Simulation summary

r2SCAN run on Sr2MgPd4Zn3 (space group P-4m2) finished: states at the Fermi level per eV per atom of its element (Sr 4d) = 0.44, states at the Fermi level per eV per atom of its element (Pd 4d) = 0.11, states at the Fermi level per eV per atom of its element (Zn 3d) = 0.007
r2SCAN run on ZrTaPd14 (space group P4/mmm) finished: states at the Fermi level per eV per atom of its element (Zr 4d) = 0.47, states at the Fermi level per eV per atom of its element (Ta 5d) = 0.69, states at the Fermi level per eV per atom of its element (Pd 4d) = 0.68
r2SCAN run on Hf3SnCN (space group P-3m1) finished: states at the Fermi level per eV per atom of its element (Hf 5d) = 0.28, states at the Fermi level per eV per atom of its element (Sn 5s) = 0.019, states at the Fermi level per eV per atom of its element (Sn 5p) = 0.13, states at the Fermi level per eV per atom of its element (C 2p) = 0.043, states at the Fermi level per eV per atom of its element (N 2p) = 0.064
r2SCAN run on CrNi9Zn2 (space group P4/mmm) finished: states at the Fermi level per eV per atom of its element (Cr 3d) = 0.97, states at the Fermi level per eV per atom of its element (Ni 3d) = 0.72, states at the Fermi level per eV per atom of its element (Zn 3d) = 0.015
r2SCAN run on Sc4Pt5In (space group P4/mmm) finished: states at the Fermi level per eV per atom of its element (Sc 3d) = 0.43, states at the Fermi level per eV per atom of its element (Pt 5d) = 0.22, states at the Fermi level per eV per atom of its element (In 5s) = 0.077, states at the Fermi level per eV per atom of its element (In 5p) = 0.34
r2SCAN run on MgPt5Sb (space group P4/mmm) finished: states at the Fermi level per eV per atom of its element (Pt 5d) = 0.45, states at the Fermi level per eV per atom of its element (Sb 5s) = 0.027, states at the Fermi level per eV per atom of its element (Sb 5p) = 0.25
r2SCAN run on Sc5Sn2 (space group C2/c) finished: states at the Fermi level per eV per atom of its element (Sc 3d) = 0.94, states at the Fermi level per eV per atom of its element (Sn 5s) = 0.012, states at the Fermi level per eV per atom of its element (Sn 5p) = 0.20
r2SCAN run on ScCoPtIn (space group F-43m) finished: states at the Fermi level per eV per atom of its element (Sc 3d) = 0.40, states at the Fermi level per eV per atom of its element (Co 3d) = 0.18, states at the Fermi level per eV per atom of its element (Pt 5d) = 0.11, states at the Fermi level per eV per atom of its element (In 5s) = 0.027, states at the Fermi level per eV per atom of its element (In 5p) = 0.23
r2SCAN run on YIrGa2 (space group Cmcm) finished: states at the Fermi level per eV per atom of its element (Y 4d) = 0.77, states at the Fermi level per eV per atom of its element (Ir 5d) = 0.56, states at the Fermi level per eV per atom of its element (Ga 4s) = 0.043, states at the Fermi level per eV per atom of its element (Ga 4p) = 0.42
r2SCAN run on LaPt3Ge (space group Cmcm) finished: states at the Fermi level per eV per atom of its element (La 5d) = 0.53, states at the Fermi level per eV per atom of its element (La 4f) = 0.070, states at the Fermi level per eV per atom of its element (Pt 5d) = 0.27, states at the Fermi level per eV per atom of its element (Ge 4s) = 0.066, states at the Fermi level per eV per atom of its element (Ge 4p) = 0.40
r²SCAN+rVV10 run on Pd3RhSe8 (space group R-3m) finished: states at the Fermi level per eV per atom of its element (Pd 4d) = 0.091, states at the Fermi level per eV per atom of its element (Rh 4d) = 0.48, states at the Fermi level per eV per atom of its element (Se 4p) = 0.35
r2SCAN run on Cu4ZnIn (space group F-43m) finished: states at the Fermi level per eV per atom of its element (Cu 3d) = 0.13, states at the Fermi level per eV per atom of its element (Zn 3d) = 0.010, states at the Fermi level per eV per atom of its element (In 5s) = 0.073, states at the Fermi level per eV per atom of its element (In 5p) = 0.86
r2SCAN run on Ag12Al3Sn (space group P4/mmm) finished: states at the Fermi level per eV per atom of its element (Ag 4d) = 0.055, states at the Fermi level per eV per atom of its element (Al 3p) = 0.59, states at the Fermi level per eV per atom of its element (Sn 5s) = 0.098, states at the Fermi level per eV per atom of its element (Sn 5p) = 0.66
r2SCAN run on Y4MgGa12 (space group Im-3m) finished: states at the Fermi level per eV per atom of its element (Y 4d) = 0.67, states at the Fermi level per eV per atom of its element (Ga 4s) = 0.067, states at the Fermi level per eV per atom of its element (Ga 4p) = 0.30
r2SCAN run on Y2AlB2 (space group Cmmm) finished: states at the Fermi level per eV per atom of its element (Y 4d) = 0.51, states at the Fermi level per eV per atom of its element (Al 3p) = 0.20, states at the Fermi level per eV per atom of its element (B 2p) = 0.19
r²SCAN+rVV10 run on TaSe2 (space group R-3m) finished: states at the Fermi level per eV per atom of its element (Ta 5d) = 1.17, states at the Fermi level per eV per atom of its element (Se 4p) = 0.19
r2SCAN run on Y3Zn2Al (space group P4/mmm) finished: states at the Fermi level per eV per atom of its element (Y 4d) = 1.09, states at the Fermi level per eV per atom of its element (Zn 3d) = 0.022, states at the Fermi level per eV per atom of its element (Al 3p) = 0.30
r²SCAN+U run on Sr2MnFeO6 (space group Fm-3m) finished: states at the Fermi level per eV per atom of its element (Sr 4d) = 0.019, states at the Fermi level per eV per atom of its element (Mn 3d) = 0.080, states at the Fermi level per eV per atom of its element (Fe 3d) = 0.18, states at the Fermi level per eV per atom of its element (O 2p) = 0.46
r2SCAN run on NbFeGe (space group P-62m) finished: states at the Fermi level per eV per atom of its element (Nb 4d) = 0.70, states at the Fermi level per eV per atom of its element (Fe 3d) = 0.65, states at the Fermi level per eV per atom of its element (Ge 4s) = 0.011, states at the Fermi level per eV per atom of its element (Ge 4p) = 0.11
r2SCAN run on V2Ni3Ru3 (space group Pmmm) finished: states at the Fermi level per eV per atom of its element (V 3d) = 0.51, states at the Fermi level per eV per atom of its element (Ni 3d) = 0.57, states at the Fermi level per eV per atom of its element (Ru 4d) = 0.70
r2SCAN run on NbSn3 (space group Imm2) finished: states at the Fermi level per eV per atom of its element (Nb 4d) = 0.78, states at the Fermi level per eV per atom of its element (Sn 5s) = 0.026, states at the Fermi level per eV per atom of its element (Sn 5p) = 0.22
r2SCAN run on Li4MnPu3Se8 (space group R-3m) finished: states at the Fermi level per eV per atom of its element (Mn 3d) = 0.045, states at the Fermi level per eV per atom of its element (Pu 6d) = 0.040, states at the Fermi level per eV per atom of its element (Pu 5f) = 2.60, states at the Fermi level per eV per atom of its element (Se 4p) = 0.059
r2SCAN run on La2Ni4GeAs3 (space group P-4m2) finished: states at the Fermi level per eV per atom of its element (As 4p) = 0.33
r2SCAN run on CaAg3Zn (space group I4mm) finished: states at the Fermi level per eV per atom of its element (Ca 3d) = 0.49, states at the Fermi level per eV per atom of its element (Ag 4d) = 0.040, states at the Fermi level per eV per atom of its element (Zn 3d) = 0.006